First-principles data

Q: What does PBEsol ΔSCF on r²SCAN+rVV10 geometries give for a C atom (in C8H10O2Ru; bonded to 3 H and C; one of 2 alike) of the adsorbed product of the step Ru(dmbd)(CO)3 → Ru(dmbd)(CO)2* + CO* (dmbd = 2,3-dimethylbutadiene) on bare Mo(110) (coverage 0.89 per nm²) (remark: its lab check passed, but had no case like this; the product may have lower forms; a charge-transfer final state, so the main line may lie higher)?
A: The C 1s core-electron binding energy (CEBE) from EF on a scale anchored to one measured line is 284.82 eV.